Calculated properties

According to DFT-LDA, the (101) cupric oxide surface (space group P4₂/mmc, no. 131) (film 7.7 angstroms in thickness) has a surface energy of 1.0 J/m². At the GGA-PBEsol level, the neutral Vac_Cl defect (site 1 of 2) in CsRbNi₂Cl₆ (space group P-6m2, no. 187) (supercell size: 30 atoms) shows a net spin moment of the cell of 11 μB and a largest spin moment on one atom of 1.430 μB. According to PBEsol+U, the (010) surface of NaCoF4 (space group Cmmm) (3.6 Å film) has an electron affinity of 6.0 eV. According to rev-vdW-DF2, the neutral S_Se defect in Sn₂SSe (space group Pmn2₁, no. 31) (supercell size: 32 atoms) has a calculated widest gap near the Fermi level of 0.807 eV and a calculated gap between filled and empty levels of 0.807 eV. At the rVV10 level, the P_Se defect in MoSSe (space group P-6m2, no. 187) (on 1 of 8 sublattice sites) shows a substitution energy of 1.2 eV. According to MACE-MPA-0 (machine-learned potential), Ta₂WCN₂ (space group Amm2, no. 38) has a lowest optical phonon at the zone centre (negative if imaginary) of 102.9 cm⁻¹. According to PET-OMat-S (machine-learned potential), the (10-11) LiFe₆Ge₄ surface (space group R-3m, no. 166) (film 8.4 angstroms in thickness) (remark: not the ground state) has a surface energy of 1.5 J/m². According to GGA-PBE, MgPb₃ (space group P-6m2, no. 187) has a lattice constant a of 3.526 Å, a lattice constant c of 11.04 Å, a density of 9.021 g/cm³, a mean distance to the nearest neighbour of 3.319 Å and a shortest distance between two atoms of 3.250 Å. According to BLYP, the neutral Vac_Ti defect (site 2 of 2) in HfTiSi₃Ge (space group Cm, no. 8) (supercell size: 24 atoms) has a density of states within about 0.4 eV of the Fermi level of 0.306 states/eV per atom. According to GGA-PBEsol, TiRuNb2O8 (space group C222) has a formation energy of -2.4 eV per atom. At the HSE level, Bi₄Sb₄Te₅Se₇ (space group P2/m, no. 10) (remark: doubtful: it includes the strain energy of another functional's geometry) shows an energy of mixing from BiSbTe3 and BiSbSe3 in the C2/m structure of -1.178 meV/atom. At the r²SCAN level, Ti2ZrCN2 (space group I4mm) shows a lattice constant a of 3.110 Å and a lattice constant c of 13.32 Å. At the AM05 level, the neutral Vac_C defect (site 2 of 3) in Si₅C₃Ge₂ (space group P3m1, no. 156) (supercell size: 30 atoms) shows a density of states within about 0.4 eV of the Fermi level of 0.212 states/eV per atom. According to DFT-LDA, the (110) surface of InAlN2 (space group I-42d) (4.9 Å film) has a mean distance to the nearest neighbour of 1.873 Å, a distance between the film's outermost nuclei of 3.619 Å and a shortest distance between two atoms of 1.791 Å. At the r²SCAN level, a neutral Bi-on-Sr antisite in a sheet of SrBiTe2F (20-atom cell) shows a calculated gap between filled and empty levels of 0.000 eV. At the SCAN level, the (101) surface of YOCl (space group P4/nmm) (9.9 Å film) (remark: doubtful: it includes the strain energy of another functional's geometry) shows a surface energy of 0.9 J/m². At the GGA-PBEsol level, the (11-20) CdHgTe₂ surface (space group P3m1, no. 156) (film 4.6 angstroms in thickness) shows an electron affinity of 3.5 eV. According to GGA-PBE, the neutral Vac_O defect in lanthanum oxyiodide (space group P4/nmm, no. 129) (24-atom simulation cell, with respect to the elemental phases) (remark: doubtful: it includes the strain energy of another functional's geometry) has a formation energy of 6.4 eV. At the GGA-PBEsol level, the Pb_Bi defect in NiAs-type nickel bismuthide (on 1 of 16 sublattice sites) shows a density of states within about 0.4 eV of the Fermi level of 0.600 states/eV per atom. At the GGA-PBEsol level, the (11-20) In₂CTe surface (space group R3m, no. 160) (film 3.9 angstroms in thickness) shows an electron affinity of 3.9 eV. At the GGA-PBEsol level, the (11-20) GaVC₂ surface (space group R3m, no. 160) (film 6.5 angstroms in thickness) shows an ionization energy of 4.4 eV. At the GGA-PBEsol level, Mg₃ZnSSeTe₂ (space group Pm, no. 6) shows a formation energy of -0.9 eV per atom. According to DFT-LDA, the (110) Li₂AgPd surface (space group Fm-3m, no. 225) (film 4.2 angstroms in thickness) (remark: doubtful) has a density of states within about 0.2 eV of the Fermi level of 0.249 states/eV per atom. According to r²SCAN, the (11-20) Ga₂AlAs₃ surface (space group P3m1, no. 156) (film 4.1 angstroms in thickness) has an ionization energy of 5.6 eV.